Simulation summary

WHfS2Te2 [P-6m2]
functional: LDA
D(E) averaged from about 0.2 eV below to about 0.2 eV above E_F: 0.465 states/eV per atom

EuSrO2 [P4/mmm]
functional: PET-OMat-S (machine-learned potential)
E − E(P2/m ordering): 5.754 meV per atom

ordered Ge1.5Si1.5P4 [Pm]
functional: PET-OMat-S (machine-learned potential)
enthalpy of formation: 0.1 eV per atom

YAl3O6 [C2/m], -1.2% biaxial strain in the (001) plane
functional: PBE
CBM effective mass: 0.40 m_e

Cd2HgF6 [Immm], +2% biaxial strain in the (100) plane
functional: LDA
remark: doubtful
directionally averaged hole effective mass (harmonic mean): 5.201 m_e

ordered Mg0.2Zn0.8O [C2/m], -0.5% biaxial strain in the (001) plane
functional: MACE-MPA-0+D3(BJ) (machine-learned potential)
volume: 10 Å^3/atom

TaSiCSn [Pmm2]
functional: PBEsol
volume: 17 Å^3/atom

Ga2AlInS6 [Cm]
functional: SevenNet-l3i5 (machine-learned potential)
remark: without LO-TO splitting
highest phonon wavenumber at q = 0 (without LO–TO splitting): 462 cm-1

SnSSe [Cc]
functional: r2SCAN
lattice constant a: 8.471 Å
b: 8.528 Å
c-axis lattice parameter: 6.546 Å
ρ: 4.139 g/cm³
average nearest-neighbor distance: 2.458 Å
angle β between the conventional lattice vectors a and c: 128.8 deg

Au8Sb3As [P4mm], on the lattice of Cu8Sb3As
functional: PBEsol
D(E) averaged from about 0.4 eV below to about 0.4 eV above E_F: 0.281 states/eV per atom

As3N5 [Imm2]
functional: PET-OMat-S (machine-learned potential)
wavenumber of the lowest-lying optical phonon at the Brillouin zone centre (negative if imaginary): 134.7 cm-1

WMoTe4, sheet, +2.4% biaxial strain in its plane
functional: PBEsol
average nearest-neighbor distance: 2.718 Å
vertical height h between the lowest and highest atoms: 3.547 Å
shortest W–neighbor distance in the first coordination shell: 2.719 Å
longest W bond length in the first coordination shell: 2.722 Å